Formula; Space group; Functional; Remark; Mixing energy relative to SiC2N4 and GeC2N4 in the Pn-3m structure [meV atom⁻¹]
C4GeN8Si; P-43m; GGA-PBEsol; doubtful: the cell and its end members may not have kept one structure; -0.132